Calculations on La3CuSnS7 (P63) with r2SCAN+SOC yield an intrinsic S at T = 900 K (DOS scattering model) of -767 μV/K. Calculations on LaSeF (P63/mmc) with r2SCAN+SOC yield an intrinsic S at T = 900 K (DOS scattering model) of -971 μV/K. With HSE06+SOC, we obtain for rhombohedral Sb₄Se₃ (R3̄m) an intrinsic S at room temperature (DOS scattering model) of 3 μV/K, an intrinsic S at T = 600 K (DOS scattering model) of -10 μV/K and an intrinsic S at T = 900 K (DOS scattering model) of -5 μV/K. Calculations on orthorhombic ordered GeTe₀.₅Se₀.₅ (Pmc2₁) with r2SCAN+SOC (remark: The undoped crystal's own electrons and holes change the coefficient by 10 μV/K or more up to 10¹⁹ per cm³ at 600 K and up to 10²⁰ at 900 K, and the second set's often at heavier doping and lower temperature too. Those values hang on the gap, and on giving electrons and holes the same relaxation time. r2SCAN usually makes a gap too narrow. HSE06 gives these bands a gap of 0.36 eV) yield an intrinsic S at room temperature (DOS scattering model) of 51 μV/K. With HSE06+SOC, we obtain for CdPd3O4 (Pm-3n) an intrinsic S at room temperature (DOS scattering model) of -453 μV/K, an intrinsic S at T = 600 K (DOS scattering model) of -287 μV/K and an intrinsic S at T = 900 K (DOS scattering model) of -213 μV/K. With HSE06+SOC, we obtain for trigonal Ca₃Cu₂Zn₂P₄ (P3̄m1) an intrinsic S at room temperature (DOS scattering model) of 963 μV/K. Calculations on orthorhombic BaAl₂Si₂ (Pnma) with r2SCAN+SOC (remark: The undoped crystal's own electrons and holes change the coefficient by 10 μV/K or more up to 10²⁰ per cm³ at 300 K, up to 10²⁰ at 600 K and up to 10²¹ at 900 K, and the second set's often at heavier doping and lower temperature too. Those values, of which some even have their sign reversed, hang on the overlap, and on giving electrons and holes the same relaxation time. r2SCAN can close a real gap. HSE06 gives these bands no gap) yield an intrinsic S at room temperature (DOS scattering model) of -9 μV/K. Calculations on La3AsS6 (Cmc21) with r2SCAN+SOC yield an intrinsic S at T = 900 K (DOS scattering model) of 310 μV/K. With r2SCAN+SOC, we obtain for orthorhombic ordered Hg₀.₂₅Cd₀.₇₅S (Pmn2₁) an intrinsic S at T = 600 K (DOS scattering model) of -963 μV/K. With HSE06+SOC, we obtain for trigonal Ba₂SrTe₃ (P3̄m1) an intrinsic S at T = 900 K (DOS scattering model) of -290 μV/K. Calculations on Ca2Ga2Se2S3 (P-3m1) with r2SCAN+SOC yield an intrinsic S at T = 600 K (DOS scattering model) of -1095 μV/K. Calculations on hexagonal SrAgAs (P6₃/mmc) with HSE06+SOC yield an intrinsic S at room temperature (DOS scattering model) of -501 μV/K, an intrinsic S at T = 600 K (DOS scattering model) of -287 μV/K and an intrinsic S at T = 900 K (DOS scattering model) of -202 μV/K. Calculations on orthorhombic Ba₂LaSnS₅ (Cmc2₁) with HSE06+SOC yield an intrinsic S at room temperature (DOS scattering model) of 3 μV/K, an intrinsic S at T = 600 K (DOS scattering model) of 6 μV/K and an intrinsic S at T = 900 K (DOS scattering model) of 9 μV/K. With HSE06+SOC, we obtain for orthorhombic Cu₂CdSnTe₂S₂ (Fmm2) an intrinsic S at room temperature (DOS scattering model) of -840 μV/K, an intrinsic S at T = 600 K (DOS scattering model) of -428 μV/K and an intrinsic S at T = 900 K (DOS scattering model) of -294 μV/K. Calculations on orthorhombic trilithium heptaphosphide (P2₁2₁2₁) with r2SCAN+SOC yield an intrinsic S at T = 900 K (DOS scattering model) of 625 μV/K. With r2SCAN+SOC, we obtain for orthorhombic BaLaCuSe₃ (Cmcm) an intrinsic S at T = 600 K (DOS scattering model) of -986 μV/K. With r2SCAN+SOC, we obtain for In2Sn3S7 (P21/m) (remark: The undoped crystal's own electrons and holes change the coefficient by 10 μV/K or more up to 10¹⁸ per cm³ at 600 K and up to 10¹⁹ at 900 K, and the second set's often at heavier doping and lower temperature too. Those values hang on the gap, and on giving electrons and holes the same relaxation time. r2SCAN usually makes a gap too narrow. HSE06 gives these bands a gap of 1.02 eV) an intrinsic S at room temperature (DOS scattering model) of -155 μV/K. With r2SCAN+SOC, we obtain for hexagonal hafnium disulfide (P6₃/mmc) (remark: The undoped crystal's own electrons and holes change the coefficient by 10 μV/K or more up to 10¹⁸ per cm³ at 900 K, and the second set's often at heavier doping and lower temperature too. Those values hang on the gap, and on giving electrons and holes the same relaxation time. r2SCAN usually makes a gap too narrow. HSE06 gives these bands a gap of 1.82 eV) an intrinsic S at T = 600 K (DOS scattering model) of -558 μV/K. Calculations on rhombohedral ordered MgTe₀.₂₅Se₀.₇₅ (R3m) with r2SCAN+SOC yield an intrinsic S at T = 900 K (DOS scattering model) of -1020 μV/K. With r2SCAN+SOC, we obtain for Y3Pd2Si3 (Cmcm) (remark: The undoped crystal's own electrons and holes change the coefficient by 10 μV/K or more up to 10²¹ per cm³ at 300 K, up to 10²¹ at 600 K and up to 10²¹ at 900 K, and the second set's often at heavier doping and lower temperature too. Those values hang on the overlap, and on giving electrons and holes the same relaxation time. HSE06 gives these bands no gap) an intrinsic S at T = 900 K (DOS scattering model) of -7 μV/K. Calculations on Bi3W2SbO12 (P1) with r2SCAN+SOC yield an intrinsic S at T = 900 K (DOS scattering model) of -1126 μV/K. With HSE06+SOC, we obtain for orthorhombic CuAlHfS₄ (Imma) an intrinsic S at T = 600 K (DOS scattering model) of -849 μV/K and an intrinsic S at T = 900 K (DOS scattering model) of -576 μV/K. Calculations on trigonal indium(III) selenide (P3̄m1) with HSE06+SOC yield an intrinsic S at room temperature (DOS scattering model) of -992 μV/K.